Simulation summary

- HfCrSi (Pnma, No. 62), yttrium substitutional on hafnium, 1 in 8: DFT-LDA (remark: doubtful: it includes the strain energy of another functional's geometry) energy of substitution 1.02 eV
- MnHfAs2O8 (I-4m2, No. 119), neutral oxygen vacancy (2-fold site), 36-atom cell, from the pure elements: HSE06 hybrid DFT (remark: not the ground state; doubtful: it includes the strain energy of another functional's geometry) energy of formation 2.46 eV
- Sr2Ca6Ir (Fm-3m): PET-MAD-S 1.6 (machine-learned potential) (remark: without LO-TO splitting) highest optical phonon frequency at Γ 218 1/cm
- Sr2Sn (Pnma, No. 62), (001) surface plane, 5.0 Å film: DFT (PBEsol) calculated E_g 0.00 eV
- MgAg2Cu (I-4m2), neutral Mg vacancy, 36-atom cell: HSE06 hybrid DFT mean density of states in a window of roughly ±0.4 eV centred on E_F 0.252 states/eV per atom
- RaCd2Sb2 (P-3m1), (10-11) surface, 11.1 Å film: r2SCAN+SOC electron affinity 2.98 eV
- Cu2Sn3 (P6_3/mmc, No. 194), (0001) surface plane, 6.3 Å film: DFT (PBEsol) mean density of states in a window of roughly ±0.2 eV centred on E_F 0.603 states/eV per atom
- Ba2AuSe (Cmcm, No. 63): DFT (PBEsol) (remark: without LO-TO splitting) highest optical phonon frequency at Γ 130 1/cm
- Si8CGe7 (Pmm2), neutral Ge vacancy (site 3 of 5), 32-atom cell, from the pure elements: SevenNet-l3i5 (machine-learned potential) energy of formation 1.63 eV
- Zr4NbC5 (I4/mmm, No. 139): r2SCAN meta-GGA lattice constant a 3.300 Å, c-axis lattice parameter 23.27 Å
- SrGa2Si2 (P-3m1, No. 164), (11-20) surface plane, 4.2 Å film: DFT-LDA (remark: doubtful: it includes the strain energy of another functional's geometry) E_surf 0.88 J/m^2
- WNi2 (P6/mmm, No. 191), neutral tungsten vacancy, 36-atom cell: r2SCAN meta-GGA mean density of states in a window of roughly ±0.4 eV centred on E_F 1.070 states/eV per atom
- LaPdGa (P-62m, No. 189), indium substitutional on palladium (next to 3 Ga and 6 La), 11.1% In: DFT (PBEsol) mean density of states in a window of roughly ±0.4 eV centred on E_F 0.613 states/eV per atom
- Ti2Pd2Ni2InAl (P-4m2), neutral Ni-on-In antisite, 32-atom cell: DFT (PBEsol) (remark: doubtful: the average over energy may be far from the value at the Fermi level itself, and can even change the other way) mean density of states in a window of roughly ±0.4 eV centred on E_F 0.792 states/eV per atom
- MgZrCo (Cmcm), neutral Co vacancy, 36-atom cell: r2SCAN meta-GGA mean density of states in a window of roughly ±0.4 eV centred on E_F 0.692 states/eV per atom
- Zr6CI12 (R-3, No. 148), neutral iodine vacancy (2-fold site), 38-atom cell, from the pure elements: DFT (PBEsol) energy of formation 3.07 eV
- Mg2NiO3 (P-3m1, No. 164), neutral oxygen vacancy (next to 3 Mg and 3 Ni), 54-atom cell: HSE06 hybrid DFT (remark: doubtful) calculated max. energy gap near E_F 1.619 eV
- PbSnSTe (Pmm2, No. 25): DFT (PBEsol) maximum phonon frequency at Γ (simulation cell) 186.1 1/cm
- TbTi2Ga4 (I4/mmm, No. 139): PET-OMat-S (machine-learned potential) mean atomic volume 17.9 Å^3/atom
- Nb6VPd (I4/mmm, No. 139), tungsten substitutional on vanadium, 1 in 4: r2SCAN+SOC mean density of states in a window of roughly ±0.4 eV centred on E_F 0.950 states/eV per atom
- LaPd2Ga (R-3m, No. 166), (10-10) surface plane, 7.6 Å film: HSE06 hybrid DFT (remark: doubtful: it includes the strain energy of another functional's geometry) E_surf 1.22 J/m^2
- Y4ZrN5 (I4/m, No. 87): vdW-DF-cx mean density of states in a window of roughly ±0.4 eV centred on E_F 0.148 states/eV per atom
- HfMoCN (P31m, No. 157): BEEF-vdW mean density of states in a window of roughly ±0.4 eV centred on E_F 0.438 states/eV per atom
- Ru2CuO6 (P42/mnm): HSE06 hybrid DFT (remark: doubtful: the run may have ended in a false, metastable or unconverged electronic or spin state) mean density of states in a window of roughly ±0.4 eV centred on E_F 0.407 states/eV per atom
- Mg5GaSn (P4/mmm, No. 123), mercury substitutional on gallium, 1 in 8: vdW-DF2 (remark: doubtful) mean density of states in a window of roughly ±0.4 eV centred on E_F 0.288 states/eV per atom
- alpha-MoB2, zinc substitutional on molybdenum, 1 in 8: r2SCAN meta-GGA lattice constant a 3.019 Å, c-axis lattice parameter 3.323 Å, average distance from the dopant site to its 12 nearest neighbors 2.404 Å, relative change in mean atomic volume 0.126 %
- Ag3In (I4/mmm, No. 139), (100) surface plane, 4.2 Å film: HSE06 hybrid DFT calculated E_g 0.00 eV
- MoAl5 (C2/c, No. 15), tin substitutional on molybdenum, 1 in 6: r2SCAN meta-GGA mean density of states in a window of roughly ±0.4 eV centred on E_F 0.343 states/eV per atom
- MgCu2SiSSe3 (Cm, No. 8), (010) surface plane, 7.9 Å film: HSE12 calculated minimum direct band gap 3.099 eV
- Cu2Cr3SbSe8 (R-3m), neutral Se vacancy (next to 3 Cr and 1 Cu), 28-atom cell, from the pure elements: DFT (PBEsol) energy of formation 2.47 eV
- Y6Bi2Sb3Te (C2/m), neutral Sb interstitial, 36-atom cell, from the pure elements: HSE06 hybrid DFT (remark: doubtful: it includes the strain energy of another functional's geometry) energy of formation 3.38 eV
- rock-salt TiC (Fm-3m, No. 225): r2SCAN meta-GGA lattice constant a 4.328 Å; vs measured: a = 4.319 Å (NaCl type)